With transition-state theory on r²SCAN+rVV10, we obtain for the reaction Ru(EtCp)2 → Ru(EtCp)* + EtCp* (Ru(EtCp)2 = bis(ethylcyclopentadienyl)ruthenium) on clean W(110) surface (1.13 nm² surface unit cell, gas-phase pressure of 10 Pa) (remark: this method missed its lab check on sticking probabilities; a higher saddle may lie on the way; crowded by its periodic images; the adsorbed molecule has a nearly broken bond; the product can fall back, so it assumes a further step that takes 1 s; with estimated vibrations) a log10 of the net rate per site in s⁻¹, ignoring competing reactions (150 °C) of -0.6, a log10 of the net rate per site in s⁻¹, ignoring competing reactions (250 °C) of -0.5, a log10 of the net rate per site in s⁻¹, ignoring competing reactions (350 °C) of -0.4 and a log10 of the net rate per site in s⁻¹, ignoring competing reactions (450 °C) of -0.4. With transition-state theory on rev-vdW-DF2//r²SCAN+rVV10, we obtain for the reaction O-H* + HfCl4 → O-HfCl3* + HCl at a full inhibitor layer of aniline (bound by aniline + OH* → C6H6N* + H2O; 2.7 per nm²), less one molecule per cell, on non-crystalline TiO2 with 4.1 surface OH groups per square nanometer (1.46 nm² surface unit cell, gas-phase pressure of 10 Pa) (remark: not checked against measurements; one patch of a glass that a learned potential made; with estimated vibrations) a log10 of the net rate per site in s⁻¹, ignoring competing reactions (150 °C) of 3.9, a log10 of the net rate per site in s⁻¹, ignoring competing reactions (250 °C) of 4.1 and a log10 of the net rate per site in s⁻¹, ignoring competing reactions (350 °C) of 4.1. With transition-state theory on HSE06-D3(BJ)//r²SCAN+rVV10, we obtain for the reaction O-H* + Hf(MeCp)2Me(OMe) → O-Hf(MeCp)2Me* + MeOH (Hf(MeCp)2Me(OMe) = methoxo(methyl)bis(methylcyclopentadienyl)hafnium) at a full inhibitor layer of (dimethylamino)trimethylsilane (bound by SiMe3(NMe2) + H* → SiC3H9* + C2H7N; 2.8 per nm²) on non-crystalline SiO2 with 4.1 surface OH groups per square nanometer (1.45 nm² surface unit cell, gas-phase pressure of 10 Pa) (remark: not checked against measurements; a higher saddle may lie on the way; a spectator ligand has slipped on or left its metal; one patch of a glass that a learned potential made; the slab has a lower form; with estimated vibrations) a log10 of the net rate per site in s⁻¹, ignoring competing reactions (150 °C) of -35.5, a log10 of the net rate per site in s⁻¹, ignoring competing reactions (250 °C) of -29.6 and a log10 of the net rate per site in s⁻¹, ignoring competing reactions (350 °C) of -25.6. Calculations on the reaction WF6 → WF5* + F* on non-crystalline Al2O3 with 7.2 surface OH groups per square nanometer (1.11 nm² surface unit cell, gas-phase pressure of 10 Pa) with transition-state theory on optB88-vdW//r²SCAN+rVV10 (remark: r2SCAN+rVV10 missed its lab check on sticking probabilities; a higher saddle may lie on the way; includes a surface proton's move; one patch of a glass that a learned potential made; other bonds change too; the product can fall back, so it assumes a further step that takes 1 s; the saddle may be that of another motion; the slab has a lower form) yield a log10 of the net rate per site in s⁻¹, ignoring competing reactions (150 °C) of -0.7, a log10 of the net rate per site in s⁻¹, ignoring competing reactions (250 °C) of -0.5, a log10 of the net rate per site in s⁻¹, ignoring competing reactions (350 °C) of -2.2 and a log10 of the net rate per site in s⁻¹, ignoring competing reactions (450 °C) of -3.7.